DFT results

* Fm-3m NbN(100) on I-4 BPO4(100): r²SCAN+rVV10 (remark: this method failed a lab check: work of separation) interface separation energy 0.627 J/m2